* Pb$_{2}$RbCsF$_{6}$ (Pm): G0W0+BSE electron–hole binding energy of the lowest direct excitonic state 1.353 eV, lowest dipole-allowed exciton energy 5.251 eV, index of refraction n at a wavelength of 589 nm accounting for electron-hole attraction 1.613
* Zn2SnSe4 (I-4): r²SCAN+D3(BJ) formation energy from the elements -0.64 eV/atom